DFT results

In5P4As in I-4 was studied in DFT (PBEsol), where its bulk modulus B_0 equals 65 GPa.